DFT results

According to r2SCAN meta-GGA, Nb substituting for Ta (next to 3 C) in Ta4CN (P-3m1) (1 in 16) (remark: doubtful: it includes the strain energy of another functional's geometry) has a substitution energy of 0.1 eV.

According to HSE06 hybrid DFT, a (110) film of CaTe (about 9 Å thick, with Cd for the outermost Ca) has a calculated smallest direct gap of 0.989 eV.

According to RPBE, a (11$\bar{2}$0) slab of trigonal SrCdSnH$_{2}$ (P3m1) (11.9 Å thick layer) has an ionization energy of 3.9 eV.

According to DFT-LDA, a (100) slab of orthorhombic ZrTaIr$_{2}$Si$_{2}$ (Pmn2$_{1}$) (3.9 Å thick layer) has a calculated band gap of 0.0 eV.

At the DFT-LDA level, monoclinic Be$_{2}$ZnCdO$_{4}$ (Pm) shows a volume of 9 Å³/atom.

At the r2SCAN meta-GGA level, a neutral Pt-on-Si antisite (5-fold site) in tetragonal YPt$_{2}$Si$_{2}$ (P4/nmm) (30 atoms per supercell) (remark: doubtful: the average over energy may be far from the value at the Fermi level itself, and can even change the other way) shows a density of states within about 0.4 eV of the Fermi level of 0.408 states/eV per atom.

According to PET-OMat-S (machine-learned potential), hexagonal Mo$_{3}$Sn (P6$_{3}$/mmc) has a volume of 17 Å³/atom.

According to DFT-LDA, trigonal GaAlAsP (P3m1) has a volume of 21 Å³/atom.